DFT results

- NbPtGa in F-43m: SCAN average volume per atom 17.8 Å3/atom
- Sr2PtCu in R3m: LDA ΔEf -0.46 eV atom⁻¹
- CaLaAuCu in Amm2: PBEsol ΔEf -0.44 eV atom⁻¹
- ZrV3C4 in Pm-3m, on the lattice of ZrTa3C4: PBEsol density of states within about 0.2 eV of the Fermi energy 0.678 states/eV per atom
- CaCdOTe in P6_3mc: SG4 conduction-band effective mass 0.15 m0
- PtAlGe in F-43m: HSE06 calculated bandgap energy 0.00 eV
- Rb4Br2IClF4 in Amm2: PBEsol ΔEf -1.88 eV atom⁻¹
- TiMnIrSn in F-43m: LDA average volume per atom 14.2 Å3/atom
- Sb3PS2Se4 in Cm: rVV10 maximum zone-centre vibrational frequency of the computational cell 385.2 1/cm
- NbNi6Cd in P4/mmm: N12 density of states within about 0.2 eV of the Fermi energy 0.773 states/eV per atom
- paramontroseite vanadium dioxide in Pnma, -1% biaxial strain in the (001) plane: HISS net magnetization 0.33 μ_B/atom
- ordered Ba0.5Ca0.5Zn0.5Mg0.5 in F-43m: optB88-vdW density of states within about 0.2 eV of the Fermi energy 0.880 states/eV per atom, average electron speed at the Fermi level 3.504 10⁵ m/s